Task: estimate the DFT-HSE06 result for substitutional Cl on the Se site in freestanding 1T-ZrSe2 monolayer (remark: depends on the cell's size; a lower bound, as the guest's own compounds aren't counted; not checked against measurements).
Answer: formation energy at q = 0 under zirconium-rich conditions with Cl2 gas as the chlorine source -2.77 eV and formation energy at q = 0 under selenium-rich conditions with Cl2 gas as the chlorine source -0.42 eV

Task: estimate the DFT-HSE06 result for copper atom replacing molybdenum in a free-standing 2H-MoSe2 monolayer (remark: not checked against measurements).
Answer: formation energy of the uncharged defect relative to face-centred cubic copper and body-centred cubic molybdenum 5.17 eV

Q: What does DFT-HSE06 give for substitutional F on the S site in freestanding 1T-SnS2 monolayer (remark: depends on the cell's size; a lower bound, as the guest's own compounds aren't counted; not checked against measurements)?
A: The formation energy at q = 0 under tin-rich conditions with F2 gas as the fluorine source is -2.39 eV and the formation energy at q = 0 under sulfur-rich conditions with F2 gas as the fluorine source is -1.71 eV.

Task: estimate the r2SCAN+rVV10 result for Ti on Mo's site in free-standing monolayer 2H-MoTe2 (remark: not checked against measurements).
Answer: formation enthalpy of the neutral defect with respect to hcp Ti and bcc Mo -0.64 eV

Task: estimate the DFT-HSE06 result for CH on Se's site in free-standing monolayer 1T-PtSe2 (remark: a hybrid suits the metal reservoir poorly; a lower bound, as the guest's own compounds aren't counted; not checked against measurements).
Answer: formation energy in the neutral charge state in the Pt-rich limit, with C referenced to graphite and H to gas-phase H2 2.58 eV and formation energy in the neutral charge state in the Se-rich limit, with C referenced to graphite and H to gas-phase H2 3.36 eV

Q: What does DFT-HSE06 give for gallium atom replacing sulfur in a free-standing 2H-MoS2 monolayer (remark: not checked against measurements)?
A: The neutral-defect formation energy with μ_Ga from solid Ga and μ_S from α-S is 3.23 eV.

Task: estimate the r2SCAN+rVV10 result for C on S's site in free-standing monolayer 1T-ZrS2 (remark: the same atoms are lower as another defect; not checked against measurements).
Answer: formation energy when neutral (from graphite and α-S) 5.15 eV

Task: estimate the rev-vdW-DF2 result for Sn-substitutional Ag in freestanding ML SnO (remark: not checked against measurements).
Answer: formation energy when neutral (from fcc Ag and α-Sn) 3.16 eV

Task: estimate the rev-vdW-DF2 result for Se-substitutional In in freestanding ML InSe (remark: not checked against measurements).
Answer: neutral-defect formation energy with μ_In and μ_Se from solid In and solid Se 2.59 eV, formation energy at q = 0 under indium-rich conditions 1.70 eV and formation energy at q = 0 under selenium-rich conditions 3.48 eV

Task: estimate the DFT-HSE06 result for I on Se's site in free-standing monolayer 2H-WSe2 (remark: not checked against measurements).
Answer: neutral-defect formation energy with μ_I and μ_Se from solid I and solid Se 2.54 eV

Task: estimate the r2SCAN+rVV10 result for nickel-doped penta-PdSe2 monolayer, nickel on the palladium site, free-standing (remark: a lower bound, as the guest's own compounds aren't counted; not checked against measurements).
Answer: formation energy in charge state 0, Se-rich conditions, with Ni in equilibrium with fcc Ni -0.23 eV and formation energy in charge state 0, Pd-rich conditions, with Ni in equilibrium with fcc Ni 0.28 eV

Task: estimate the DFT-HSE06 result for chlorine-doped penta-PdS2 monolayer, chlorine on the sulfur site, free-standing (remark: a hybrid suits the metal reservoir poorly; a lower bound, as the guest's own compounds aren't counted; not checked against measurements).
Answer: formation energy at q = 0 under sulfur-rich conditions with Cl2 gas as the chlorine source 0.74 eV and formation energy at q = 0 under palladium-rich conditions with Cl2 gas as the chlorine source 0.10 eV

Task: estimate the DFT-HSE06 result for a vacancy of Sb beside a vacancy of Sb in free-standing monolayer antimonene (buckled honeycomb) (remark: depends on the cell's size; not checked against measurements).
Answer: E_f(q = 0), referenced to bulk Sb 1.99 eV and formation energy when neutral (with Sb from the monolayer itself) 2.11 eV

Q: What does rev-vdW-DF2 give for Ni on S's site in free-standing monolayer 2H-WS2 (remark: a lower bound, as the guest's own compounds aren't counted; not checked against measurements)?
A: The formation energy in charge state 0, W-rich conditions, with Ni in equilibrium with fcc Ni is 2.14 eV and the formation energy in charge state 0, S-rich conditions, with Ni in equilibrium with fcc Ni is 3.39 eV.

Task: estimate the DFT-HSE06 result for O2 on P's site in free-standing monolayer phosphorene (remark: not checked against measurements).
Answer: formation energy when neutral (from O2 gas and black P) -3.26 eV and formation energy when neutral (with P from the monolayer itself and the rest from the elements) -3.25 eV

Task: estimate the DFT-HSE06 result for substitutional Fe on the Hf site in freestanding 1T-HfS2 monolayer (remark: a hybrid suits the metal reservoir poorly; not checked against measurements).
Answer: formation energy when neutral (from bcc Fe and hcp Hf) 5.16 eV